Computed values

Compound  Symmetry  System  Method  Remark  Result
vapor-phase SiHCl insertion into a bond of NbF5 producing Nb(SiHClF)F4  -  -  ωB97X-D3(BJ)  -  interatomic distance of the former Nb–F bond in the product 3.58 angstrom; Nb–F Mayer bond order in the product (broken bond) 0.00; length of the newly formed Nb–Si bond in the product 2.59 angstrom; Mayer bond index for the Nb-Si bond formed in the product 0.94; length of the newly formed Si–F bond in the product 1.59 angstrom; Mayer bond index for the Si-F bond formed in the product 1.14
monoclinic ZrO2  P21/c  La on Zr's site next to a vacancy of O, charge 0, spin 1/2, on the O site with 3 Zr at a mean 2.09 Å, about C1 symmetry, nucleus: Zr with 6 O at 2.07 to 2.17 Å, 3.6 Å from the atom with the most spin  PBEsol on HSE06 geometries  -  net spin within the atom's Voronoi cell 0.233 electrons
pristine titanium (0001) substrate  -  surface Ti atom (bonded to H and 9 Ti, and to O of the adsorbate; level with the adsorbate-free surface's top heavy atom) beside reacted MeOH (split into CH3O (on Ti) and H (on Ti)), areal coverage of 0.84 per square nanometer  r2SCAN+rVV10  other products may be lower  bond length d(Ti-H) 1.97 angstrom; shortest Ti–Ti bond length 2.81 angstrom; maximum Ti–Ti bond length 3.00 angstrom; bond length between surface Ti and adsorbate O 2.10 angstrom
gaseous Cr(C14H17)2 (C14H17 has SMILES Cc1cc2c(C)c(C)c(C)c(C)c2[cH-]1)  -  from the crystal with space group C2/c, 2 formula units per primitive cell  rev-vdW-DF2  -  μ 0.91 D; average Cr–C bond length 2.156 angstrom
alpha-GaN  -  Sc-on-Ga substitution complexed with a N monovacancy, charge +2, spin 1/2, about Cs symmetry, nucleus: Ga with 3 N at 1.88 to 1.90 Å, 3.34 Å from the atom with the most spin, mean of 2 alike  DFT-HSE06  the isotropic part lacks core polarization  Fermi contact term for ⁶⁹Ga 18.5 MHz; ⁶⁹Ga anisotropic hyperfine parameter b (A∥ = a + 2b) 27.7 MHz
ferroelectric Pca2_1 Hf0.5Zr0.5O2(001) film sandwiched between W(110) electrodes under short-circuit conditions  -  8-cation-layer monodomain film, cation-ordered, sharp interfaces, bcc W electrodes strained to the film lattice, 1/2 excess H per terminal cation at the top interface, P referenced to cubic fluorite and directed away from the top electrode  r2SCAN+rVV10  not checked against measurements  out-of-plane internal field E_int in the film (positive if parallel to the polarization) 1.5 MV/cm
aqueous conversion of [Ge(HPO4)(H2PO4)(OH)3(H2O)]²⁻ (octahedral, singlet, ligand bound by 2 phosphoryl O, protonated at phosphoryl O ×3) to [Ge(HPO4)(H2PO4)(OH)3]²⁻ (trigonal bipyramidal, singlet, ligand bound by 2 phosphoryl O, protonated at phosphoryl O ×3)  -  balanced by liquid water; ligand, in any protonation state: phosphate  ωB97M-V/SMD//B3LYP-D4 with no outer waters  not checked against measurements  standard Gibbs energy difference (products − reactants) at 25 °C -12.2 kJ/mol
hafnium-doped α-Ga2O3 (R-3c), 6.25% Ga-site substitution, 2.6×10²¹ cm⁻³  -  neutral dopants in a periodic supercell, undoped r2SCAN lattice parameters, without SOC  TASK on r2SCAN geometries  not checked against measurements  Fermi velocity relative to that of the undoped band, corrected for supercell zone folding 0.91; Bloch character of the unfolded band at the Fermi energy 87 %; fraction of the band's weight on hafnium at the Fermi surface 6.3 %; pre-doping band weight on the replaced atom at E_F 3.3 %
reaction Ru(hfac)2(CO)2* → Ru(CF3C(O)CC(CF3)O)(hfac)(CO)2* + H* on Ru(0001) precovered with 3.8 CO per nm²  -  1.59 nm² cell, hfac: hexafluoroacetylacetonate  RPBE//rev-vdW-DF2  the barrier may be too high, as the path starts above the reactants' lowest state; any barrier to entering the layer is left out  E_TS relative to the gas-phase reactant 3.95 eV
SiC  P63mc, #186  O replacing C at an edge-type threading dislocation with an a-type Burgers vector, 4H stacking, [0001] line with b = 1/3⟨11-20⟩, glide on (1-100), lowest-energy reconstruction found for the core, single defect per 10.1 Å length of dislocation  DFT-r2SCAN  -  nearest-neighbour distance of O in the bulk, charge state +2 2.01 angstrom; Lowdin charge of O, bulk defect in charge state +2 -0.68 e
hydroxylated (-111) surface of monoclinic HfO2 with 2.3 terminal OH/nm² and 2.3 bridging OH/nm²  -  band of the O-H stretch of hydrogen-bonded OH bonded to two Hf (the highest in wavenumber of 3 such; one mode per cell) at the reacting site after the step O-H* + TaCl5 → O-TaCl4* + HCl, cell area 1.3 nm²  rev-vdW-DF2  not checked against measurements; the product may have lower forms  out-of-plane IR intensity per cell 250 km/mol
interstitial-type H defect near the boundary of non-crystalline La2O3 on non-crystalline HfO2  -  z = 6.3 Å into a-La2O3 (z = 0 at interface 2), nearest bonded atoms 1 O at q = +1 and 4 La at q = -1  DFT-r2SCAN  one site in one model; shallow levels aren't counted; its depth differs with its charge  stable charge state at the VBM of amorphous La2O3 1 e; equilibrium charge state at E_F = E_C in a-La2O3 -1 e
the gas-phase dissociative ionization e⁻ + MgCl(NMe2) → MgCl + NMe2⁺ (rearranged) + 2 e⁻  -  -  ωB97M-V//ωB97X-D3(BJ)  not checked against measurements  0 K thermochemical threshold energy 8.63 eV
amorphous oxide with a metal composition of In:Ga:Zn = 10:1:1  -  In atom (bonded to 6 O; 3.99 Å from the defect) at interstitial H (charge -1; as H on metal; nearest metals In at 1.9 Å, In at 2.2 Å, Ga at 2.9 Å, Zn at 2.9 Å and In at 3.1 Å)  DFT-r2SCAN  not checked against measurements; a learned potential made the glass; usually not the lowest form at this charge; without the cell's charged background, about 0.2 eV higher per unit of positive charge; with the core hole its sign may differ  In 1s binding energy shift without final-state effects, relative to the In average in the defect-free film 0.26 eV; initial-state In 1s core-level binding energy shift relative to the same atom in the defect-free structure 0.07 eV
one Re atom on free-standing pristine monolayer 1T-SnS2  -  -  HSE06+rVV10 on r2SCAN+rVV10 geometries  the same calculation in r2SCAN+rVV10 missed its lab check; a lower state that displaces an atom of the sheet isn't counted  adsorption energy at the most stable site, relative to the isolated atom (positive = bound) 4.65 eV
amorphous In-Ga oxide (In:Ga = 1:1)  -  O atom (bonded to 1 In and 2 Ga at 1.84 to 2.14 Å), defect-free, quenched sample 8  HSE06 on r2SCAN geometries  such values missed their lab check; a learned potential made the glass  ¹⁷O quadrupole coupling C_Q (eQV_zz/h) 5.36 MHz
beta-Ga2O3  -  interstitial As atom, 1 × 10²⁰ defects per cm³ in the +5 charge state, phonon-carrier scattering not included, axes chosen so that b < c < a  HSE06 (partly with r2SCAN force constants) + T-matrix and Boltzmann transport  the same calculation in r2SCAN missed its lab check on dopants that give free carriers; the defect's scattering is probably a little low  κ_L along a at 300 K 8.25 W m-1 K-1; κ_ph (∥ b, T = 300 K) 11.4 W m-1 K-1; phonon thermal conductivity normal to the (001) plane at 300 K 10.7 W m-1 K-1
α-cristobalite SiO2(101) with 4.9 single silanols per nm²  -  gain peak (mostly the O-H stretch of OH bonded to Si) in the infrared difference spectrum (after less before, reacting groups only, field normal to the surface, 20 cm-1 line width) of the step O-HfCl3* + iPrOH → O-HfCl2(OiPr)* + HCl (earlier: HfCl4 binds at O-H and loses Cl as HCl), 1.6 nm² cell  r2SCAN+rVV10  such values missed their lab check in r2SCAN+rVV10; the product may have lower forms  harmonic normal-mode frequency 3802 cm^-1
non-crystalline Ga-Zn oxide of metal composition Ga:Zn = 5:1  -  O atom (bonded to 2 Ga and 1 Zn; 4.00 Å from the defect) at interstitial H (charge -1; as H on metal; nearest metals Ga at 1.7 Å, Ga at 1.9 Å, Ga at 2.7 Å, Ga at 3.3 Å and Ga at 3.4 Å)  DFT-r2SCAN  not checked against measurements; a learned potential made the glass; usually not the lowest form at this charge; without the cell's charged background, about 0.2 eV higher per unit of positive charge; with the core hole its sign may differ  O 1s binding energy shift without final-state effects, relative to the O average in the defect-free film 0.03 eV; initial-state O 1s core-level binding energy shift relative to the same atom in the defect-free structure -0.02 eV
the reaction Nb(CH3)* → Nb* + CH3* on Si-terminated NbSi2(10-12) precovered with 9.8 Si per nm²  -  1.53 nm² cell  optB88-vdW//rev-vdW-DF2  the same calculation in rev-vdW-DF2 missed its lab check on clean surfaces' barriers; the surface itself rearranges  activation energy from the adsorbed reactant 0.57 eV; reverse barrier height, E_b,rev, from products at infinite separation on the surface 1.33 eV
isolated Mg adatom at the B-type step (triangular microfacet) on Au(111)  -  -  r2SCAN+rVV10  -  step-foot site energy referenced to the terrace -0.616 eV
bare Pnma-NiSi(010) (shortest cell edge along b)  -  Ta atom (bonded to 4 N) of intact adsorbed Ta(NtBu)(NEt2)3, areal coverage of 0.44 per square nanometer  RPBE ΔSCF on r2SCAN+rVV10 geometries  its lab check passed, but had no case like this; the thin slab distorts; the surface is metastable, as it has a lower form; its calibration, in a metal, may not carry over; less sure for a transition metal in a compound  Ta 4f7/2 core-level binding energy relative to E_F (calibrated against one experimental peak) 24.16 eV
corundum (Al2O3)  -  As-on-O substitution, total magnetic moment 0 μB for q = +3 and 1 μB for q = +2, metastable configuration at q = +2  DFT-r2SCAN  it has rearranged away from the named sites; one charge is never the lowest (negative U); from an extrapolated curve; such barriers missed their lab check, and real ones can be far lower  classical barrier for electron capture at charge state +3 (configuration-coordinate diagram) 0.55 eV
atomic H adsorbed on Si-terminated CoSi2(111) precovered with 10.8 H per nm²  -  1.12 nm² cell  optB88-vdW//rev-vdW-DF2  the same calculation in rev-vdW-DF2 missed its lab check on clean surfaces  ΔE_f (vs. H2(g)) -0.32 eV; adsorption energy relative to that on the clean surface (positive = destabilized) -0.01 eV